O2 interstitial in amorphous InGaZnO4, charge 0, as a triplet O2 molecule, with O bonded to no metal, and O bonded to Zn at 2.25 Å by r2SCAN meta-GGA (remark: a learned potential made the glass) → O–O bond length 1.215 angstrom, highest harmonic wavenumber of the defect with the host atoms frozen 1490 cm⁻¹, ⟨q_Bader⟩ of those O atoms -0.08 e